First-principles data

Compound & Space group & Functional & Result \\
\hline
SrMg2In & P4/mmm & GGA-PBEsol & lowest optical phonon at the zone centre (negative if imaginary) 78.44 cm⁻¹ \\
InGaBi2 & P-4m2 & PET-OMat-S (machine-learned potential) & bulk modulus 31 GPa \\